crystal  case  method  remark  result
Al(CH3)Cl2 adsorbed on Al-terminated NiAl(100)  -  detailed balance with unit sticking on RPBE//rev-vdW-DF2  the same calculation in rev-vdW-DF2 missed its lab check on binding energies  log10 of the desorption rate constant in s⁻¹ (200 °C) -0.3; log10 of the desorption rate constant in s⁻¹ (300 °C) 2.7; log10 of the desorption rate constant in s⁻¹ (400 °C) 4.8
hafnon (HfSiO4)  aluminum dopant on a silicon site complexed with an yttrium dopant on a hafnium site, charge -1, spin 1/2, about Cs symmetry, nucleus: Al with 4 O at 1.70 to 1.79 Å, part of the defect, 1.79 Å from the atom with the most spin  DD-PBE0 on HSE06 geometries  the sign means little, as η is near 1  quadrupole coupling eQVzz/h of ²⁷Al -13.6 MHz